rev-vdW-DF2//r²SCAN+rVV10 gives AlMe2(OiPr) adsorbed on Si(100)-(2×1), with one F on each dimer atom (coverage 0.85 per nm², intact) (remark: not checked against measurements; counts from the monomer, though the vapour can be largely dimers; at best metastable, as a reacted form is lower in r2SCAN+rVV10) an adsorption energy (negative if bound) of -1.12 eV.
r²SCAN+rVV10 predicts that 1,3-dimethylimidazol-2-ylidene adsorbed on W(110), with half a layer of O in threefold hollows (2×1) (coverage 0.88 per nm², intact) (remark: not checked against measurements) has an adsorption energy (negative if bound) of -1.92 eV.